In the lab, TlBiS2 (R-3m) shows a band gap of 0.4 eV. According to PBE, TlBiS2 (R-3m) has a theoretical minimum direct band gap of 0.252 eV.
In experiments on CdSe (F-43m), the band gap is 1.7 eV (zincblende, 300 K). According to PBE+D3(BJ), zinc-blende CdSe has a theoretical minimum direct band gap of 0.542 eV.